We ran MACE-MPA-0 (machine-learned potential) on WRu₂Ni (P4/mmm, No. 123) and found that its G_Hill is 145.1 GPa, its VRH Young's modulus is 377.8 GPa, its C11 is 502.2 GPa, its C12 is 213.9 GPa, its C13 is 255.2 GPa and its C33 is 406.6 GPa. We ran HSE06 on SiGe₈C₇ (P3m1, No. 156) and found that its N(E) within ~0.4 eV of E_F is 0.162 states/eV per atom.